diamond cubic Si (Fd-3m), In on Si's site next to a vacancy of Si, charge -1, spin 1, about D3d symmetry, nucleus: Si with 3 Si at 2.35 to 2.39 Å and 1 In at 2.83 Å, with the most spin, mean of 6 alike | DD-PBE0 on HSE06 geometries (remark: the isotropic part lacks core polarization) | isotropic ²⁹Si hyperfine coupling a: -86.2 MHz | axial ²⁹Si hyperfine coupling b (A∥ = a + 2b): -10.1 MHz